Sb₂S₂Se (R3̄m) (under biaxial strain of -1.5% in the (0001) plane) was studied in HSE06+D3 (remark: doubtful), where its strain energy equals 4.151 meV per atom.
Within PBEsol+D3, wurtzite gallium nitride (P6₃mc) (uniaxial [11̄00] strain of +2.4%, laterally clamped) is found to have a strain energy of 6.733 meV per atom and a uniaxial stress (+ tensile, − compressive) of 7.799 GPa.